Calculated properties

| compound | space group | theory | result |
|---|---|---|---|
| NaBiS2 | R-3m | PBEsol | lowest optical phonon at the zone centre (negative if imaginary) 92.05 cm⁻¹ |
| B2NAs | P-3m1 | LAK | density of states within about 0.2 eV of the Fermi level 0.225 states/eV per atom |